Computed values

HSE06 on r²SCAN geometries gives an In atom (bonded to 4 O; to 5 O without the defect; 2.49 Å from the defect) at an O vacancy with one H 2.5 Å away (charge -1; as H on metal; the missing O was bonded to 3 In; the metals nearest to the vacant site are In at 1.7 Å, In at 2.0 Å, In at 2.5 Å, In at 3.3 Å and In at 4.0 Å) in amorphous In2O3 (remark: such values missed their lab check, which had only other elements; a learned potential made the glass; it may ionize in a larger cell; metals trap two of the electrons, and in HSE06 such forms are almost never as stable as charge +1) a quadrupole coupling C_Q of ¹¹⁵In of 284 MHz.